DFT results

rev-vdW-DF2 predicts that atomic chlorine on the bare Co(0001) surface (θ = 1.19 nm⁻²) has a shortest bond from adsorbate Cl to surface Co of 2.33 Å.